{"formula": "bare W(110)", "case": "surface W atom (bonded to 10 W, and to N and F of the adsorbate; 0.1 Å above the adsorbate-free surface's top heavy atom; one of 2 alike) beside reacted NF3 (split into N (on W) and 3 × F (on W)), coverage 0.88 per nm²", "xc": "r2SCAN on r2SCAN+rVV10 geometries", "remark": "other products may be lower", "ground-state Bader charge of W [e]": 0.55, "W Bader charge (core-hole state, incl. hole charge) [e]": 0.02, "initial-state ΔBE(W 4f7/2) range across like atoms (max − min) [eV]": 0.08}